Calculated properties

| formula | space group | system | functional | result |
|---|---|---|---|---|
| BaSrZr₂O₆ | Imm2 | pressure: 16 GPa | r2SCAN meta-GGA | lattice constant a 5.714 Å; lattice constant b 8.036 Å; lattice constant c 5.775 Å; density 6.305 g/cm³; mean distance to the nearest neighbour 2.140 Å; shortest distance from Sr to its first shell of neighbours 2.455 Å |
| LaYSc₂O₆ | R32 | - | DFT (PBE) | lattice constant a 5.727 Å; lattice constant c 13.85 Å; density 5.238 g/cm³; mean distance to the nearest neighbour 2.133 Å; shortest distance from Sc to its first shell of neighbours 2.086 Å; longest distance from Sc to its first shell of neighbours 2.116 Å |
| MoCr2Si6 | C222 | -1.6% biaxial strain in the (001) plane | DFT (PBE) | lattice constant a 4.433 Å; lattice constant b 7.631 Å; lattice constant c 6.498 Å; density 5.567 g/cm³; mean distance to the nearest neighbour 2.484 Å; shortest distance from Si to its first shell of neighbours 2.457 Å |
| Cu₂NiTi₃S₈ | R3̄m | -0.8% biaxial strain parallel to (0001) | DFT (PBE) | lattice constant a 6.936 Å; lattice constant c 17.62 Å; density 3.976 g/cm³; mean distance to the nearest neighbour 2.303 Å; shortest distance from Ti to its first shell of neighbours 2.432 Å; longest distance from Ti to its first shell of neighbours 2.442 Å |
| Cd3Cu3P4 | P-42m | - | DFT (PBE) | lattice constant a 5.858 Å; lattice constant c 5.768 Å; density 5.467 g/cm³; mean distance to the nearest neighbour 2.463 Å; shortest distance from Cu to its first shell of neighbours 2.354 Å; longest distance from Cu to its first shell of neighbours 2.368 Å |
| ScAlGa₂N₄ | R3m | - | DFT (PBE) | lattice constant a 3.044 Å; lattice constant c 29.59 Å; density 5.613 g/cm³; mean distance to the nearest neighbour 2.127 Å; shortest distance from Al to its first shell of neighbours 2.091 Å; longest distance from Al to its first shell of neighbours 2.095 Å |
| SrCeCuO₄ | I4mm | pressure: 5 GPa | DFT (PBE) | lattice constant a 3.729 Å; lattice constant c 12.90 Å; density 6.579 g/cm³; mean distance to the nearest neighbour 2.065 Å; shortest distance from O to its first shell of neighbours 1.869 Å; longest distance from O to its first shell of neighbours 2.372 Å |
| ordered Zr₁.₅Ti₀.₅N | Amm2 | - | DFT (PBE) | lattice constant a 3.238 Å; lattice constant b 7.658 Å; lattice constant c 7.349 Å; density 6.371 g/cm³; mean distance to the nearest neighbour 2.190 Å |
| ordered InP₀.₅Sb₀.₅ | R3m | uniaxial [11̄00] strain of -1.2% | DFT (PBE) | lattice constant a 4.415 Å; lattice constant c 21.96 Å; density 5.098 g/cm³; mean distance to the nearest neighbour 2.652 Å; shortest distance from Sb to its first shell of neighbours 2.789 Å; longest distance from Sb to its first shell of neighbours 2.865 Å |
| NaHZnP₂O₇ | P1̄ | - | DFT (PBE) | lattice constant a 6.589 Å; lattice constant b 6.605 Å; lattice constant c 6.845 Å; density 3.220 g/cm³; mean distance to the nearest neighbour 1.561 Å |
| Cu₂NiO₄ | Imma | -1% biaxial strain parallel to (001) | DFT (PBE) | lattice constant a 5.604 Å; lattice constant b 5.668 Å; lattice constant c 8.910 Å; density 5.862 g/cm³; mean distance to the nearest neighbour 1.925 Å; shortest distance from O to its first shell of neighbours 1.910 Å |
| Sn2GeSi3N8 | Pm | -3.6% uniaxial strain along [001] | DFT (PBE) | lattice constant a 8.155 Å; lattice constant b 3.122 Å; lattice constant c 7.880 Å; density 4.714 g/cm³; mean distance to the nearest neighbour 1.800 Å; shortest distance from Sn to its first shell of neighbours 1.996 Å |
| BiRu₂AsO₆ | R3 | +0.5% biaxial strain parallel to (0001) | DFT (PBEsol) | lattice constant a 5.654 Å; lattice constant c 12.57 Å; density 8.335 g/cm³; mean distance to the nearest neighbour 2.037 Å; shortest distance from As to its first shell of neighbours 2.000 Å; longest distance from As to its first shell of neighbours 2.000 Å |
| Co₉HgTlPb | I4mm | - | DFT (PBE) | lattice constant a 3.786 Å; lattice constant c 22.87 Å |
| GeSi₂O₆ | C2 | - | DFT-LDA | lattice constant a 8.520 Å; lattice constant b 4.849 Å; lattice constant c 5.449 Å; density 3.316 g/cm³; mean distance to the nearest neighbour 1.631 Å; β of the conventional cell 90.62 ° |
| LaScTa₂O₈ | Cm | uniaxial [100] strain of -2% | DFT (PBEsol) | lattice constant a 14.66 Å; lattice constant b 3.900 Å; lattice constant c 5.518 Å; density 7.107 g/cm³; mean distance to the nearest neighbour 1.978 Å; shortest distance from Ta to its first shell of neighbours 1.837 Å |
| Ta₅VN₆ | P6̄ | uniaxial [11̄00] strain of +0.5% | r2SCAN meta-GGA | lattice constant a 5.189 Å; lattice constant c 5.739 Å; density 12.94 g/cm³; mean distance to the nearest neighbour 2.070 Å; shortest distance from N to its first shell of neighbours 2.032 Å; longest distance from N to its first shell of neighbours 2.166 Å |
| ScBi₂FeO₆ | R3 | uniaxial [0001] strain of +2.4% | DFT (PBEsol) | lattice constant a 5.621 Å; lattice constant c 14.41 Å; density 7.768 g/cm³; mean distance to the nearest neighbour 2.056 Å; shortest distance from Bi to its first shell of neighbours 2.283 Å; longest distance from Bi to its first shell of neighbours 2.502 Å |
| ordered Ge₀.₅Si₀.₅O₂ | C2 | 75% unlike-species pairs, C2 ordering | DFT (PBE) | lattice constant a 5.040 Å; lattice constant b 8.984 Å; lattice constant c 8.537 Å; density 2.831 g/cm³; mean distance to the nearest neighbour 1.658 Å |
| Nb₅CN₄ | R3̄m | pressure: 3 GPa | r2SCAN meta-GGA | lattice constant a 3.127 Å; lattice constant c 38.15 Å; density 8.215 g/cm³; mean distance to the nearest neighbour 2.190 Å; shortest distance from C to its first shell of neighbours 2.171 Å; longest distance from C to its first shell of neighbours 2.171 Å |
| Sb₂TaNbS₈ | - | freestanding sheet | DFT (PBE) | lattice constant a 7.259 Å; lattice constant b 13.12 Å; mean distance to the nearest neighbour 2.500 Å; height between the outermost atoms 2.898 Å; shortest distance from Ta to its first shell of neighbours 2.445 Å; longest distance from Ta to its first shell of neighbours 2.501 Å |
| MgCdZn₂O₄ | Cm | -1% biaxial strain parallel to (001) | DFT (PBE) | lattice constant a 12.14 Å; lattice constant b 3.338 Å; lattice constant c 5.872 Å; density 5.192 g/cm³; mean distance to the nearest neighbour 2.014 Å; shortest distance from Cd to its first shell of neighbours 2.169 Å |
| Mg2CdPAs | P3m1 | - | DFT (PBE) | lattice constant a 4.246 Å; lattice constant c 6.799 Å; density 4.176 g/cm³; mean distance to the nearest neighbour 2.685 Å; shortest distance from Cd to its first shell of neighbours 2.683 Å; longest distance from Cd to its first shell of neighbours 2.696 Å |
| CaMnO₃ | Pm3̄m | pressure: 7.5 GPa | r2SCAN meta-GGA | lattice constant a 3.685 Å; density 4.745 g/cm³; mean distance to the nearest neighbour 1.995 Å; shortest distance from Mn to its first shell of neighbours 1.843 Å; longest distance from Mn to its first shell of neighbours 1.843 Å; change in volume -3.355 % |